formula; symmetry; case; theory; magnetic moment [μB/atom]
cubic CrMn2Co; Fm-3m; (110)-plane biaxial strain: +1.6%; r2SCAN meta-GGA; 2.80